Computed values

anatase HfO$_{2}$, neutral Hf vacancy (V$_{Hf}$), Hf-rich limit, 30-atom supercell
functional: DFT (PBE)
remark: doubtful: it includes the strain energy of another functional's geometry
E$_{form}$: 17.85 eV

Ge1 O6 Si2 (space group #5), neutral Cu at an interstitial site (Cu$_{i}$), relative to the pure elements, supercell of 54 atoms
functional: DFT (PBE)
remark: doubtful
E$_{form}$: 4.05 eV

ordered Ga$_{0.5}$Al$_{1.5}$O$_{3}$ (space group #6), neutral interstitial Ga (Ga$_{i}$), relative to the pure elements, supercell of 30 atoms
functional: WC
remark: doubtful: it includes the strain energy of another functional's geometry
E$_{form}$: 6.80 eV

trigonal Te (space group #152), neutral vacancy (V$_{Te}$), relative to the pure elements, supercell of 27 atoms
functional: PET-MAD-S 1.6 (machine-learned potential)
E$_{form}$: 0.92 eV
experimental value: Te (P3121): vacancy formation energy 0.8 eV (single crystal, approximate, from quenched-in acceptor concentration attributed to vacancies, quenching)

Cd1 In1 O4 Sc1 (space group #160), neutral interstitial Cd (Cd$_{i}$), relative to the pure elements, supercell of 28 atoms
functional: SevenNet-l3i5 (machine-learned potential)
E$_{form}$: 3.40 eV

Ge1 In1 O7 Sc1 Si1 (space group #1), neutral interstitial O (O$_{i}$), relative to the pure elements, supercell of 33 atoms
functional: r²SCAN+D3(BJ)-ATM
E$_{form}$: 1.53 eV

NbMoSSe3 (space group P3m1), neutral Nb vacancy, 24-atom cell, from the pure elements
functional: r²SCAN+rVV10
remark: doubtful: it includes the strain energy of another functional's geometry
E$_{form}$: 4.18 eV

Cd5 O6 Zn1 (space group #164), neutral O vacancy (V$_{O}$) (site 1 of 3), relative to the pure elements, supercell of 36 atoms
functional: DFT (PBEsol)
E$_{form}$: 2.90 eV

Al2 Co1 (space group #164), neutral Co vacancy (V$_{Co}$), Al-rich limit, 27-atom supercell
functional: MACE-MPA-0 (machine-learned potential)
E$_{form}$: 0.58 eV

ordered Si$_{0.5}$Ge$_{0.5}$ (space group #8), neutral Ge vacancy (V$_{Ge}$) (site 6 of 6), Ge-rich limit, 36-atom supercell
functional: DFT (LDA)
E$_{form}$: 2.95 eV

Al5 Cu1 Ni4 (space group #83), neutral Al-on-Ni antisite defect (Al$_{Ni}$), relative to the pure elements, supercell of 30 atoms
functional: PET-OMat-S (machine-learned potential)
E$_{form}$: 1.80 eV

KLiTa2O6 (space group R3), neutral Li-on-Ta antisite (site 1 of 2), 30-atom cell, from the pure elements
functional: SevenNet-0 (machine-learned potential)
E$_{form}$: 11.42 eV

cubic perovskite SrSiO$_{3}$, neutral Si vacancy (V$_{Si}$), relative to the pure elements, supercell of 40 atoms
functional: DFT (r2SCAN)
E$_{form}$: 11.53 eV

B20 PtAl (space group P213), neutral Al-on-Pt antisite, 32-atom cell, Pt-rich
functional: WC
remark: doubtful: it includes the strain energy of another functional's geometry
E$_{form}$: 3.97 eV

Al1 B1 N2 (space group #8), neutral O at an interstitial site (O$_{i}$), relative to the pure elements, supercell of 32 atoms
functional: MS2
remark: doubtful: it includes the strain energy of another functional's geometry
E$_{form}$: -0.31 eV

fluorite-type CoSi$_{2}$, neutral Si vacancy (V$_{Si}$), Co-rich limit, 24-atom supercell
functional: PW91
remark: doubtful: it includes the strain energy of another functional's geometry
E$_{form}$: 1.63 eV

Cd2 Mg1 O6 Zn3 (space group #156), neutral Cd vacancy (V$_{Cd}$) (site 2 of 2), relative to the pure elements, supercell of 36 atoms
functional: PET-OMat-S (machine-learned potential)
E$_{form}$: 4.30 eV

C3 Ta2 Zr1 (space group #164), neutral Ta vacancy (V$_{Ta}$), relative to the pure elements, supercell of 24 atoms
functional: DFT (PBEsol)
E$_{form}$: 6.12 eV

ordered Ga$_{0.5}$Al$_{0.5}$N (space group #156), neutral Al-on-Ga antisite defect (Al$_{Ga}$) (site 2 of 2), relative to the pure elements, supercell of 32 atoms
functional: PET-OMat-S+D3(BJ) (machine-learned potential)
E$_{form}$: -1.89 eV

ordered TiS$_{1.5}$Se$_{0.5}$ (space group #156), neutral S vacancy (V$_{S}$) (site 1 of 3), relative to the pure elements, supercell of 24 atoms
functional: DFT (LDA)
remark: doubtful: it includes the strain energy of another functional's geometry
E$_{form}$: 2.97 eV

Al3 Ni1 (space group #65), neutral Al vacancy (V$_{Al}$) (next to 8 Al and 4 Ni), Ni-rich limit, 48-atom supercell
functional: DFT (PBEsol)
E$_{form}$: 0.38 eV

Ge1 Mg5 (space group #155), neutral Mg vacancy (V$_{Mg}$) (next to 3 Ge and 9 Mg), Mg-rich limit, 24-atom supercell
functional: PET-OMat-S (machine-learned potential)
E$_{form}$: 0.41 eV

Cu1 Ga1 Ge2 O6 (space group #146), neutral O vacancy (V$_{O}$) (4-fold site), relative to the pure elements, supercell of 40 atoms
functional: MACE-MPA-0 (machine-learned potential)
E$_{form}$: 3.20 eV

N8 Si3 Zr3 (space group #146), neutral N vacancy (V$_{N}$) (next to 3 Si), relative to the pure elements, supercell of 28 atoms
functional: DFT (LDA)
remark: doubtful: it includes the strain energy of another functional's geometry
E$_{form}$: 5.37 eV